Simulation summary

At the DFT (PBE) level, a Va_Si× center (site 3 of 10) in GeCSi₁₀ [P1] (36-atom cell) shows an average outward displacement of the defect's nearest neighbors of -0.319 Å and a largest atomic shift in the host crystal of 0.726 Å.